{"formula": "Cu2SiTe3", "sg": "Cm", "case": "neutral Cu-on-Si antisite, 30-atom cell", "xc": "r2SCAN meta-GGA", "density of states within about 0.4 eV of the Fermi level [states/eV per atom]": 0.327}
{"formula": "La₂Cu₃Al", "sg": "P6₃/mmc", "case": "neutral copper-site vacancy (V_Cu), supercell of 36 atoms", "xc": "r2SCAN meta-GGA", "density of states within about 0.4 eV of the Fermi level [states/eV per atom]": 0.496}